DFT results

We ran r2SCAN on an O atom (bonded to 2 Ga and 2 Zn; to 2 Ga and 1 Zn without the defect; 3.65 Å from the defect) at interstitial H (charge -1; as a hydroxyl; nearest metals Zn at 2.4 Å, Zn at 2.4 Å, Zn at 2.5 Å, In at 2.7 Å and Ga at 2.8 Å) in amorphous InGaZnO4 (remark: such values missed their lab check; a learned potential made the glass; metals trap two of the electrons, and in HSE06 such forms are almost never as stable as charge +1; includes a lasting rearrangement of the glass) and found that its quadrupole coupling C_Q of ¹⁷O is -2.79 MHz and its field-gradient asymmetry η is 0.85.